Within HSE06 hybrid DFT, an O vacancy with added 2 H near the interface of amorphous ZrO2 on amorphous SiO2 (0.3 Å into the amorphous ZrO2 from interface 1) (remark: one site in one model; not checked against measurements) is found to have an Eb (positive = bound) vs. 2 isolated interstitial H atoms 4.0 Å into a-SiO₂, EF at the CBM of a-ZrO₂ of 1.44 eV.